| compound | case | functional | remark | Bader charge on O in the ground state [e] |
|---|---|---|---|---|
| La2O3(0001) (hexagonal, hydroxylated, 10.0 OH/nm²) | O atom (in C2H3O2; bonded to C, and to La of the surface; accepting an H bond from O) of the adsorbed product of the step OH* + AcOH → OAc* + H2O, adsorbate coverage of 0.83 per nm² | r²SCAN on r²SCAN+rVV10 geometries | one of several forms of this termination; the surface is metastable, as it has a lower form; the product may have lower forms | -1.26 |